{"formula": "amorphous In-Ga oxide (In:Ga = 1:1)", "case": "Ga atom (bonded to 6 O; 3.42 Å from the defect) at an O vacancy (charge +2; the missing O was bonded to 4 In; nearest metals In at 2.1 Å, In at 2.2 Å, In at 2.2 Å, In at 2.2 Å and Ga at 3.4 Å)", "xc": "r2SCAN", "remark": "such values missed their lab check; a learned potential made the glass", "⁷¹Ga QCC (C_Q) [MHz]": 12.2, "EFG asymmetry parameter η": 0.71}
{"formula": "amorphous In-Ga-Zn oxide (In:Ga:Zn = 3:2:1)", "case": "Ga atom (bonded to 4 O; to 5 O without the defect; 2.30 Å from the defect) at an O vacancy (charge +2; the missing O was bonded to 1 In and 2 Ga; nearest metals In at 2.3 Å, Ga at 2.3 Å, Ga at 2.4 Å, In at 2.9 Å and In at 3.4 Å)", "xc": "HSE06 on r2SCAN geometries", "remark": "such values missed their lab check; a learned potential made the glass; includes a lasting rearrangement of the glass", "⁷¹Ga QCC (C_Q) [MHz]": 30.6}
{"formula": "amorphous ternary oxide containing indium and gallium in a mole ratio of 1 to 5", "case": "Ga atom (bonded to 4 O; to 5 O without the defect; 3.65 Å from the defect) at interstitial H (charge -1; as a hydroxyl; nearest metals Ga at 2.4 Å, Ga at 2.6 Å, Ga at 2.7 Å, Ga at 2.7 Å and Ga at 2.8 Å)", "xc": "r2SCAN", "remark": "such values missed their lab check; a learned potential made the glass; metals trap two of the electrons, and in HSE06 such forms are almost never as stable as charge +1", "⁷¹Ga QCC (C_Q) [MHz]": -18.7, "EFG asymmetry parameter η": 0.51}
{"formula": "amorphous 1:4:1 indium-gallium-zinc oxide", "case": "Ga atom (bonded to 5 O; 3.28 Å from the defect) at an O vacancy holding one H (charge -1; as H on metal; the missing O was bonded to 1 In and 3 Ga; nearest metals Ga at 1.8 Å, Ga at 2.0 Å, In at 2.5 Å, Ga at 2.5 Å and Ga at 3.1 Å)", "xc": "r2SCAN", "remark": "such values missed their lab check; a learned potential made the glass; metals trap two of the electrons, and in HSE06 such forms are almost never as stable as charge +1", "⁷¹Ga QCC (C_Q) [MHz]": 12.4, "EFG asymmetry parameter η": 0.50}
{"formula": "amorphous ternary oxide containing indium and gallium in a mole ratio of 2 to 1", "case": "Ga atom (bonded to 5 O; 2.41 Å from the defect) at interstitial H (charge +1; as a hydroxyl; nearest metals Ga at 2.4 Å, Ga at 2.4 Å, Ga at 2.4 Å, In at 2.8 Å and In at 2.9 Å)", "xc": "r2SCAN", "remark": "such values missed their lab check; a learned potential made the glass; the sign means little, as η is near 1", "⁷¹Ga QCC (C_Q) [MHz]": 11.1, "EFG asymmetry parameter η": 0.99}
{"formula": "amorphous ternary oxide containing gallium and zinc in a mole ratio of 1 to 1", "case": "Ga atom (bonded to 4 O; 3.80 Å from the defect) at an O vacancy holding two H (charge 0; as two H on metals; the missing O was bonded to 2 Ga and 1 Zn; nearest metals Ga at 1.8 Å, Ga at 1.9 Å, Zn at 2.4 Å, Zn at 2.6 Å and Ga at 3.4 Å)", "xc": "r2SCAN", "remark": "such values missed their lab check; a learned potential made the glass; includes a lasting rearrangement of the glass; the sign means little, as η is near 1", "⁷¹Ga QCC (C_Q) [MHz]": -9.6, "EFG asymmetry parameter η": 0.94}
{"formula": "amorphous 1:3:6 indium-gallium-zinc oxide", "case": "Ga atom (with a share of the trapped electrons; neighbours O at 1.92, 1.93 and 1.94 Å; nearest metal Zn at 2.41 Å; 3.89 Å from the defect) at an O vacancy holding one H (charge -1; as H on metal; the missing O was bonded to 1 Ga and 3 Zn; nearest metals Ga at 1.8 Å, Zn at 2.0 Å, Zn at 2.0 Å, Zn at 2.6 Å and In at 3.3 Å)", "xc": "LAK on r2SCAN geometries", "remark": "such values missed their lab check; a learned potential made the glass; it may ionize in a larger cell; metals trap two of the electrons, and in HSE06 such forms are almost never as stable as charge +1; the sign means little, as η is near 1", "⁷¹Ga QCC (C_Q) [MHz]": -20.3, "EFG asymmetry parameter η": 0.81}
{"formula": "amorphous ternary oxide containing gallium and zinc in a mole ratio of 5 to 1", "case": "Ga atom (bonded to 4 O at 1.83 to 1.89 Å), pristine structure from quench run 6", "xc": "HSE06 on r2SCAN geometries", "remark": "such values missed their lab check; a learned potential made the glass", "⁷¹Ga QCC (C_Q) [MHz]": 28.0}
{"formula": "amorphous ternary oxide containing gallium and zinc in a mole ratio of 2 to 1", "case": "Ga atom (bonded to 5 O at 1.87 to 2.03 Å), pristine structure from quench run 8", "xc": "r2SCAN", "remark": "such values missed their lab check; a learned potential made the glass", "⁷¹Ga QCC (C_Q) [MHz]": -9.7, "EFG asymmetry parameter η": 0.66}
{"formula": "amorphous Ga2O3", "case": "Ga atom (bonded to 4 O at 1.83 to 1.90 Å), defect-free, quenched sample 8", "xc": "r2SCAN", "remark": "such values missed their lab check; a learned potential made the glass", "⁷¹Ga QCC (C_Q) [MHz]": 12.3, "EFG asymmetry parameter η": 0.07}
{"formula": "amorphous ternary oxide containing indium and gallium in a mole ratio of 1 to 2", "case": "Ga atom (bonded to 4 O; 3.11 Å from the defect) at interstitial H (charge +1; as a hydroxyl; nearest metals Ga at 2.4 Å, In at 2.6 Å, In at 2.7 Å, In at 2.9 Å and Ga at 3.1 Å)", "xc": "HSE06 on r2SCAN geometries", "remark": "such values missed their lab check; a learned potential made the glass", "⁷¹Ga QCC (C_Q) [MHz]": -25.2}
{"formula": "amorphous 2:3:1 indium-gallium-zinc oxide", "case": "Ga atom (bonded to 4 O at 1.84 to 1.92 Å) (the higher in coupling of 2 such), pristine structure from quench run 7", "xc": "r2SCAN", "remark": "such values missed their lab check; a learned potential made the glass; the sign means little, as η is near 1", "⁷¹Ga QCC (C_Q) [MHz]": 18.9, "EFG asymmetry parameter η": 0.91}